First-principles data

| Compound | Symmetry | Method | Result |
|---|---|---|---|
| Li2LaCeSe4 | #10 | r2SCAN+rVV10 shifted to the HSE06 gap | n(589 nm) for E ⊥ bc 2.34; index of refraction along b at a wavelength of 589 nm 2.44; index of refraction along c at a wavelength of 589 nm 2.44 |
| ScIrGa2 | #11 | r²SCAN | width of the hyperbolic region 0.00 eV; average interband ε₂ between 800 and 2500 nm 29 |
| KBa2LaS4 | #10 | HSE | theoretical energy gap 2.37 eV |
| Sc2MnGe2 | #127 | r²SCAN | log-log slope of magnetic moment versus volume 0.72; bulk modulus −V(∂P/∂V) 87.8 GPa |
| LuCuSeS | #156 | r²SCAN | Cu–S nearest-neighbor distance 2.27 Å; Cu–Se nearest-neighbor distance 2.44 Å; Lu–S nearest-neighbor distance 2.64 Å |
| Zr3Al5 | #63 | r²SCAN | first-neighbor distance r(Al–Al) 2.64 Å; Zr–Al nearest-neighbor distance 2.74 Å |
| MgAg5 | #189 | r²SCAN | single-crystal elastic constant C11 138 GPa; single-crystal elastic constant C12 83.4 GPa; single-crystal elastic constant C13 58.9 GPa; single-crystal elastic constant C33 156 GPa; single-crystal elastic constant C44 23.0 GPa |
| Sc3Zn3Ga2 | #63 | r²SCAN | ε2 at 0.5 eV excluding the intraband (Drude) term 65; ε2 at 0.75 eV excluding the intraband (Drude) term 50; ε2 at 1 eV excluding the intraband (Drude) term 44; ε2 at 1.25 eV excluding the intraband (Drude) term 34; ε2 at 1.5 eV excluding the intraband (Drude) term 24; ε2 at 2 eV excluding the intraband (Drude) term 15 |